Task: estimate the r²SCAN+rVV10 result for NbWO2Cl6 [Imm2] (remark: the magnetic order is undecided).
Answer: net spin moment 0.10 Bohr magnetons per atom

Q: What does GGA-PBE give for SnTaSe2 [P-6m2]?
A: The net spin moment is 0.00 Bohr magnetons per atom.

Q: What does r²SCAN+D4 give for YCI [C2/m, No. 12]?
A: The net spin moment is 0.00 Bohr magnetons per atom.

Q: What does GGA-PBE give for AlGaTeO₆ [P312, No. 149]?
A: The net spin moment is 0.00 Bohr magnetons per atom.

Task: estimate the r²SCAN+rVV10 result for lithium beryllium phosphate (LiBePO₄) [Pna2₁, No. 33].
Answer: net spin moment 0.00 Bohr magnetons per atom

Q: What does r²SCAN+rVV10 give for Cd₂PbI₃Cl₃ [R3, No. 146]?
A: The net spin moment is 0.00 Bohr magnetons per atom.

Task: estimate the r²SCAN+rVV10 result for magnesium diazide (Mg(N₃)₂) [P3̄m1, No. 164].
Answer: net spin moment 0.00 Bohr magnetons per atom

Q: What does r²SCAN+rVV10 give for Ba₂KSbO [P4/mmm, No. 123]?
A: The net spin moment is 0.00 Bohr magnetons per atom.

Task: estimate the r²SCAN result for tetragonal rutile stannic oxide.
Answer: net spin moment 0.00 Bohr magnetons per atom

Q: What does HSE give for Th2PON [I-4m2]?
A: The net spin moment is 0.00 Bohr magnetons per atom.

Task: estimate the HSE06+D3 result for OsB2 [P63/mmc].
Answer: net spin moment 0.00 Bohr magnetons per atom

Q: What does r²SCAN give for BAsS₄ [I4̄, No. 82]?
A: The net spin moment is 0.00 Bohr magnetons per atom.

Task: estimate the r²SCAN+U result for CoLi₂F₅ [C2/m, No. 12].
Answer: net spin moment 0.00 Bohr magnetons per atom

Task: estimate the GGA-PBEsol result for ThNiCH [Pmmm, No. 47].
Answer: net spin moment 0.00 Bohr magnetons per atom

Task: estimate the GGA-PBEsol result for lanthanum magnesium titanate (La₂MgTiO₆) [P2₁/m, No. 11].
Answer: net spin moment 0.00 Bohr magnetons per atom

Q: What does r²SCAN give for Sc₄NaP₄ [I4/mmm, No. 139]?
A: The net spin moment is 0.05 Bohr magnetons per atom.

Q: What does r²SCAN+rVV10 give for trilithium hexafluoroaluminate (Li₃AlF₆) [Fm3̄m, No. 225]?
A: The net spin moment is 0.00 Bohr magnetons per atom.

Q: What does r²SCAN+rVV10 give for potassium tellurate(IV) (K₂TeO₃) [P2₁/c, No. 14]?
A: The net spin moment is 0.00 Bohr magnetons per atom.

Task: estimate the r²SCAN result for ZnLiI₅ [P1, No. 1].
Answer: net spin moment 0.00 Bohr magnetons per atom

Task: estimate the r²SCAN result for Pb₂MgP₂ [R3̄m, No. 166].
Answer: net spin moment 0.00 Bohr magnetons per atom

Q: What does r²SCAN+rVV10 give for Pr2Os3Rh3B4 [P6/mmm] (remark: 4f moments left out)?
A: The net spin moment is 0.00 Bohr magnetons per atom.

Task: estimate the r²SCAN result for HgSiF6 [R-3m].
Answer: net spin moment 0.00 Bohr magnetons per atom

Q: What does r²SCAN+rVV10 give for Hg₃Lu [P6₃/mmc, No. 194]?
A: The net spin moment is 0.00 Bohr magnetons per atom.

Q: What does GGA-PBEsol give for VNbB₄ [Immm, No. 71]?
A: The net spin moment is 0.00 Bohr magnetons per atom.